Computed values

CH2CH2OH adsorbed on W(110) by rev-vdW-DF2 -> d(C_ads–W_surf), shortest 2.29 Å, d(H_ads–W_surf), shortest 2.10 Å, d(O_ads–W_surf), shortest 2.21 Å, longest C-H bond length in the adsorbate 1.15 Å, internal C-C bond length of the adsorbate 1.52 Å, internal C-O bond length of the adsorbate 1.47 Å